Cs7Fe2F11 (Cmmm), element: Fe by PBEsol+U+V => average linear-response Hubbard U 6.55 eV, mean linear-response V (metal–ligand) 1.09 eV, d-state share of the valence band edge calculated with PBEsol+U+V 75 %
CrO(SO4) (P-1), element: Cr by PBEsol+U+V => average linear-response Hubbard U 7.97 eV, mean linear-response V (metal–ligand) 1.63 eV, d-state share of the valence band edge calculated with PBEsol+U+V 14 %
CrVO(PO4) (C2/c), element: Cr by PBEsol+U+V => average linear-response Hubbard U 6.68 eV, mean linear-response V (metal–ligand) 1.27 eV, d-state share of the valence band edge calculated with PBEsol+U+V 71 %
CoMoO(PO4) (C2/c), element: Mo by PBEsol+U+V => average linear-response Hubbard U 4.54 eV, mean linear-response V (metal–ligand) 1.07 eV, d-state share of the valence band edge calculated with PBEsol+U+V 50 %
Y2MnFeO6 (P21/c), element: Mn by PBEsol+U+V => average linear-response Hubbard U 7.12 eV, mean linear-response V (metal–ligand) 1.09 eV, d-state share of the valence band edge calculated with PBEsol+U+V 22 %
Mg3NiO4 (Pm-3m), element: Ni by PBEsol+U+V => average linear-response Hubbard U 7.54 eV, mean linear-response V (metal–ligand) 0.82 eV, d-state share of the valence band edge calculated with PBEsol+U+V 7 %
LiCo2O4 (Imma), element: Co by PBEsol+U+V => average linear-response Hubbard U 8.75 eV, mean linear-response V (metal–ligand) 1.23 eV, d-state share of the valence band edge calculated with PBEsol+U+V 4 %
MnTi(BO3)2 (R-3), element: Mn by PBEsol+U+V => average linear-response Hubbard U 6.77 eV, mean linear-response V (metal–ligand) 0.80 eV, d-state share of the valence band edge calculated with PBEsol+U+V 22 %
NaZr2VF11 (C2/m), element: V by PBEsol+U+V => average linear-response Hubbard U 6.72 eV, mean linear-response V (metal–ligand) 1.57 eV, d-state share of the valence band edge calculated with PBEsol+U+V 84 %
Mg4Ni2PtO8 (I4/mmm), element: Ni by PBEsol+U+V => average linear-response Hubbard U 7.52 eV, mean linear-response V (metal–ligand) 0.76 eV, d-state share of the valence band edge calculated with PBEsol+U+V 20 %
cobaltic fluoride (C2/c), element: Co by PBEsol+U+V => average linear-response Hubbard U 6.68 eV, mean linear-response V (metal–ligand) 1.34 eV, d-state share of the valence band edge calculated with PBEsol+U+V 11 %
Zn2Fe3O6 (C2/m), element: Fe by PBEsol+U+V => average linear-response Hubbard U 6.27 eV, mean linear-response V (metal–ligand) 0.81 eV, d-state share of the valence band edge calculated with PBEsol+U+V 13 %